Simulation summary

When YLuCo₂ in Pm, #6 is calculated with DFT-LDA, the density of electronic states g(E) within roughly 0.4 eV on either side of the Fermi level is 1.125 states/eV per atom.

When La₄NiPt₃Si₄ in C2, #5 (at a pressure of 0.5 GPa) is calculated with DFT (PBEsol), the density of electronic states g(E) within roughly 0.4 eV on either side of the Fermi level is 0.703 states/eV per atom.

We ran r2SCAN+rVV10 on Ta₂NbSnS₈ in Pmm2, #25 (at the lattice parameters of Ta₂NbVS₈) and found that its density of electronic states g(E) within roughly 0.4 eV on either side of the Fermi level is 0.466 states/eV per atom.

When Cr4Ni in Fmmm is calculated with DFT-LDA, the density of electronic states g(E) within roughly 0.4 eV on either side of the Fermi level is 0.924 states/eV per atom.

We ran r2SCAN meta-GGA on Zn3GaN4 in P-43m and found that its density of electronic states g(E) within roughly 0.4 eV on either side of the Fermi level is 0.591 states/eV per atom, its frequency of the highest optical mode at Γ in the computed cell is 622.7 cm⁻¹ and its E_mix (ref. ZnN and GaN, both F4̄3m) is 9.777 meV/atom.

We ran HSE06 hybrid DFT on TaNb2Si2 in P4/mbm and found that its density of electronic states g(E) within roughly 0.4 eV on either side of the Fermi level is 0.422 states/eV per atom, its G_Hill is 129.2 GPa, its modulus of elasticity (Hill average) is 323.4 GPa, its single-crystal elastic constant C11 is 381.2 GPa, its single-crystal elastic constant C12 is 167.7 GPa and its single-crystal elastic constant C13 is 134.1 GPa.

We ran DFT (PBEsol) on RhIn in R3̄m, #166 and found that its density of electronic states g(E) within roughly 0.4 eV on either side of the Fermi level is 0.504 states/eV per atom, its single-crystal elastic constant C11 is 256.6 GPa, its single-crystal elastic constant C12 is 154.0 GPa, its single-crystal elastic constant C13 is 114.8 GPa, its single-crystal elastic constant C33 is 296.0 GPa and its single-crystal elastic constant C44 is 15.96 GPa.

When Sr₃CaPt₆Zn₂ in R3m, #160 is calculated with r2SCAN meta-GGA, the density of electronic states g(E) within roughly 0.4 eV on either side of the Fermi level is 0.331 states/eV per atom, the frequency of the highest optical mode at Γ in the computed cell is 211.8 cm⁻¹ and the E_mix (ref. Ca₂Pt₃Zn and Sr₂Pt₃Zn, both R3̄m) is 4.527 meV/atom.

When La3Y3In2GaGe3 in C2 is calculated with SCAN+rVV10, the density of electronic states g(E) within roughly 0.4 eV on either side of the Fermi level is 0.686 states/eV per atom.

We ran HSE06 hybrid DFT on HfZrTa₂V₄Ge₄ in I4mm, #107 and found that its density of electronic states g(E) within roughly 0.4 eV on either side of the Fermi level is 0.331 states/eV per atom and its frequency of the highest optical mode at Γ in the computed cell is 335.9 cm⁻¹.

When Co₂FeGa in P4/mmm, #123 is calculated with r2SCAN meta-GGA, the density of electronic states g(E) within roughly 0.4 eV on either side of the Fermi level is 0.563 states/eV per atom, the spin polarisation near the Fermi level is -26.70 % and the largest atomic spin magnetic moment is 2.990 Bohr magnetons.

We ran r2SCAN+rVV10 on MnFeNi10 in C2/m and found that its density of electronic states g(E) within roughly 0.4 eV on either side of the Fermi level is 0.731 states/eV per atom, its spin polarisation near the Fermi level is -60.34 % and its largest atomic spin magnetic moment is 3.573 Bohr magnetons.